DFT results

## bare TiN(100), ZrCl4 adsorbed on a full inhibitor layer of aniline (bound by aniline → C6H6N* + ½ H2; 4.5 per nm²), 1.78 nm² cell
r2SCAN+rVV10 results
remark: not checked against measurements
E_ads of the molecule (negative = bound): -0.42 eV

## amorphous SiO2 with 4.1 OH per nm², MoO2Cl2 adsorbed on a full inhibitor layer of phenylphosphonic acid (bound by PhPO3H2 + OH* → PC6H6O3* + H2O; 3.4 per nm²), 1.45 nm² cell
ωB97M-V//r2SCAN+rVV10 results
remark: not checked against measurements; one patch of a glass that a learned potential made; the slab has a lower form
E_ads of the molecule (negative = bound): -1.26 eV